[DFT (r2SCAN)] NbSi [F-43m, no. 216]: density = 4.223 g/cm³, mean distance to the closest neighbouring atom = 2.491 Å, lattice parameter along the a axis = 5.752 Å, d_min(Nb–any atom) = 2.491 Å
[WC] Al₄SrBaO₈ [P-31m, no. 162]: effective mass of electrons = 0.39 m₀